First-principles data

At the r²SCAN on HSE06 geometries level, Rh on the Hf site in m-HfO2 (charge +1, spin 1, about C1 symmetry, nucleus: O with 1 Rh at 1.84 Å and 2 Hf at 2.31 to 2.33 Å, 1.84 Å from the atom with the most spin) (remark: in a test radical the isotropic part was over 25% off the all-electron value) shows an a_iso(¹⁷O) of -25.2 MHz and an anisotropic part b of the ¹⁷O hyperfine interaction (A∥ = a_iso + 2b) of -17.8 MHz.